{"compound": "single gas-phase pair of neutral Mg and K atoms", "system": "lowest potential curve found, separated-atom asymptote set to zero", "method": "scalar-relativistic Hartree-Fock", "remark": "not checked against measurements", "pair potential V(r) at r = 1.5 Å [eV]": 14.22, "pair potential V(r) at r = 1.6 Å [eV]": 10.75, "pair potential V(r) at r = 1.8 Å [eV]": 6.646, "pair potential V(r) at r = 2 Å [eV]": 4.454, "pair potential V(r) at r = 2.2 Å [eV]": 3.116, "pair potential V(r) at r = 2.4 Å [eV]": 2.191}
{"compound": "bare Ru(0001)", "system": "Al atom (in C2H6Al; bonded to 2 C, and to 3 Ru of the surface) of the adsorbed product of the step AlMe3 → AlMe2* + Me*, coverage 0.99 per nm²", "method": "RPBE ΔSCF on r2SCAN+rVV10 geometries", "remark": "not checked against measurements; the product may have lower forms", "core-level Al 2p3/2 binding-energy shift (relative to Al bonded to 3 C in gaseous AlMe3, after adding the adsorbate-free surface's work function) [eV]": -1.89}
{"compound": "4H-carborundum", "space_group": "#186", "system": "substitutional zirconium impurity at the carbon site, polytype 4H, site C(k), defect charge +2, Zr off-site after relaxation, scattering by free carriers excluded, direction-averaged", "method": "HSE06 (partly with r2SCAN force constants) + T-matrix and Boltzmann transport", "remark": "the same calculation in r2SCAN missed its lab check on dopants that give free carriers; the defect's scattering is probably a little low; from a small supercell, whose images affect the defect strongly", "κ_ph (T = 300 K, n_def = 1 × 10¹⁷ cm⁻³) [W m⁻¹ K⁻¹]": 467, "κ_L at 300 K with 1 × 10¹⁸ defects/cm³ [W m⁻¹ K⁻¹]": 436, "lattice thermal conductivity (LTC) with 1 × 10^19 defects/cm^3 at T = 300 K [W m⁻¹ K⁻¹]": 295, "k_ph (300 K, defect conc. 1e20 cm⁻³) [W m⁻¹ K⁻¹]": 117}
{"compound": "gaseous MoCl4Br", "system": "name: bromotetrachloromolybdenum", "method": "ωB97M-V//ωB97X-D3(BJ)", "remark": "not checked against measurements; far from the other functionals", "vertical ionisation energy (VIE) [eV]": 9.46, "adiabatic electron affinity (AEA) [eV]": 4.42, "vertical electron detachment energy of the anion [eV]": 4.56}